Within a mean-field microkinetic model on r2SCAN+rVV10//rev-vdW-DF2 (worse than guessing on published processes), thermal ALD of IrAl on Al/Ir-terminated IrAl(110) from Ir(EtCp)(cod), then Al(CH3)3 (doses: 10 Pa for 2 s then 100 Pa for 10 s, with 5 s purges, cod: 1,5-cyclooctadiene) (remark: this model missed its lab check; the model has no sink for the precursor's carbon, so any that stays limits growth; no growth of IrAl, with solid C favoured; that may be false, as this functional puts deposition too far uphill) is found to have a net number of Al atoms deposited per unit area per cycle at 100 °C of 0.00 atoms/nm² and a net number of Ir atoms deposited per unit area per cycle at 100 °C of 0.00 atoms/nm².
A Zn atom (bonded to 3 O at 1.87 to 2.00 Å) in amorphous indium gallium zinc oxide with an atomic ratio of In:Ga:Zn = 1:1:4 (quenched, defect-free, sample ID 1) was studied in r2SCAN with semicore states (remark: such values missed their lab check; a learned potential made the glass), where its ⁶⁷Zn NQCC (C_Q) equals 49.0 MHz.
Within PBEsol on rescaled r2SCAN geometries, a free-standing 0.61 nm thick (111) film of CoSi2 [Fm-3m] (6 atomic layers, both faces Si-terminated and cut 0.77 Å above the next Co layer, with 8.2 N atoms/nm² adsorbed in an ordered layer on the top face) is found to have a density of states at the Fermi energy per conductor atom of 0.499 states/(eV atom).
Within transition-state theory on rev-vdW-DF2//r2SCAN+rVV10, the reaction N-H* + N-AlMeCl* → (N)2AlCl* + CH4 (later ligand exchange; following N-H* + AlMe2Cl → N-AlMeCl* + CH4; the grafted Al is bonded to one N and one NH2 of the surface) on NH$_2$/H-terminated AlN(10$\bar{1}$0), with one NH$_2$ per surface Al and one H per surface N (0.93 nm² slab cell) (remark: r2SCAN+rVV10 missed its lab check on barriers; may be largely strain) is found to have a log k (base 10, s⁻¹), 100 °C of -7.1, a log k (base 10, s⁻¹), 200 °C of -2.9, a log k (base 10, s⁻¹), 300 °C of -0.2 and a log k (base 10, s⁻¹), 400 °C of 1.8.
SiMeCl3 adsorbed on bare NiAl(110) (coverage 1.08 per nm², reacted: split into SiCH3Cl2 (on Ni) and Cl (on Al and Ni), 1 Si-Cl bond opened) was studied in r2SCAN+rVV10 (remark: this method missed its lab check; other products may be lower), where its energy change on reactive adsorption of the gas-phase molecule (negative if exothermic) equals -1.41 eV.
the gas-phase reaction Zr(NMe2)3(OEt) → Zr(NMe2)2(OEt) + NMe2 was studied in ωB97M(2)//PBE0-D3(BJ) (remark: not checked against measurements), where its bond dissociation energy at 298 K (as an enthalpy) equals 368.3 kJ mol⁻¹.
Within r2SCAN, an O atom (bonded to 4 In at 2.12 to 2.31 Å) in amorphous In-Ga-O with In:Ga = 3:1 (quenched, defect-free, sample ID 4) (remark: such values missed their lab check; a learned potential made the glass) is found to have a C_Q(¹⁷O) of 2.31 MHz and a quadrupolar asymmetry parameter η$_Q$ of 0.31.
An O atom (bonded to 2 Ga and 2 Zn at 1.83 to 2.21 Å) in amorphous indium gallium zinc oxide with an atomic ratio of In:Ga:Zn = 1:3:6 (quenched, defect-free, sample ID 2) was studied in LAK on r2SCAN geometries (remark: such values missed their lab check; a learned potential made the glass), where its C_Q(¹⁷O) equals -2.94 MHz.
gaseous Rh(MeCp)(C2H4)⁺ (doublet, cation of: (ethylene)(methylcyclopentadienyl)rhodium) was studied in ωB97X-D3(BJ), where its shortest centre–ligand Rh–C bond distance equals 2.124 Å, its maximum centre-to-ligand Rh–C distance equals 2.244 Å and its C2H4-Rh-MeCp angle equals 135 degrees.
Within PBEsol on HSE06 geometries, a Ge-on-Si substitution neighboring a P-on-Si substitution (GeSi–PSi) in α-quartz silica [No. 154] (charge 0, spin 1/2, about C1 symmetry, nucleus: Ge with 4 O at 1.78 to 2.12 Å, part of the defect and with the most spin) (remark: this charge is never the stable one) is found to have a nuclear quadrupole coupling constant C$_Q$ of ⁷³Ge of 31.7 MHz and a ∫(ρ↑ − ρ↓) dV over the atom's Voronoi cell of 0.456 electrons.
a free-standing TiO$_2$(001) thin film (rutile, P42/mnm, 10 cation layers) ((2×2) surface cell of 84 Å², 2 NH$_3$ adsorbed per side) was studied in PBEsol on r2SCAN+rVV10 geometries (remark: not checked against measurements), where its surface formation energy (mean of both faces, relative to the crystal and free NH3 at 0 K) equals 0.9 J/m2 and its total-energy change on adsorption per NH$_3$ added to the pristine slab (negative if stabilizing) equals -1.187 eV.
Tetrakis(dimethylamido)hafnium adsorbed on a full inhibitor layer of pyridine (bound by pyridine → C5H4N* + ½ H2; 4.7 per nm²), less one molecule per cell, on bare W(110) slab (lateral cell area: 1.48 nm²) was studied in r2SCAN+rVV10, where its minimum molecule–inhibitor H–H distance equals 2.19 Å, its Hf height of the precursor above the pristine layer's top heavy atom equals 2.6 Å and its net QTAIM (Bader) charge of the adsorbed species equals 0.00 e.
Within RPBE on rescaled rev-vdW-DF2 geometries, W substituting for one Ti atom at a depth of 1.1 Å in Si/Ti-terminated Ti$_5$Si$_3$(0001) (remark: the same calculation in rev-vdW-DF2 missed its lab check on pure metals; reference state: not fully relaxed) is found to have an energy change on moving the impurity to this site from an equivalent site 3.8 Å below the surface of 0.06 eV.
Within r2SCAN, an O atom (of a hydroxyl; neighbours Ga at 1.84 Å (which has 4 O), In at 2.12 Å (5 O); H at 1.042 Å; 1.04 Å from the defect) at interstitial H (charge +1; as a hydroxyl; nearest metals Ga at 2.3 Å, In at 2.7 Å, In at 2.8 Å, Ga at 2.8 Å and In at 3.0 Å) in amorphous form of InGaZnO$_4$ (remark: such values missed their lab check; a learned potential made the glass) is found to have a C_Q(¹⁷O) of 5.64 MHz and a quadrupolar asymmetry parameter η$_Q$ of 0.09.
Within rev-vdW-DF2//r2SCAN+rVV10, the reaction HF(g) → HF(surface, split or whole) on H-saturated Si(111) (one H bonded to each top Si atom) after 3.5 HF per nm² have been adsorbed (lateral cell area of 1.15 nm²) (remark: r2SCAN+rVV10 missed its lab check on metals; a rebuilt layer, which a real surface needn't reach) is found to have a mean differential reaction energy over the range from zero to this coverage of -1.02 eV and an average ΔE of reaction over the coverage range from 2.6 per nm² to the present coverage of -0.98 eV.
Within r2SCAN on HSE06 geometries, a Zn-on-Ga substitution (ZnGa) in β-gallium oxide (q = 0, S = 1/2, 4-fold coordinated Ga site with a mean O–Ga distance of 1.84 Å, approximate Cs symmetry) is found to have an integrated spin density summed over all Ga sites of -0.02 electrons, an integrated spin density summed over all O sites of 0.98 electrons and an integrated spin density summed over all Zn sites of 0.04 electrons.